Computed values

Compound, System, Functional, Remark, Binding energy to a neighbouring Ta vacancy (positive if they attract) [eV], Barrier to hop into a neighbouring Ta vacancy [eV]
amorphous Ni50Ta50 with one Ta atom replaced by Au, "sample mean, one value per site", r2SCAN, not checked against measurements; a learned potential made the glass; only 2 sites gave a value; sites were chosen for an easy hop of the host's atom, 0.06, 0.35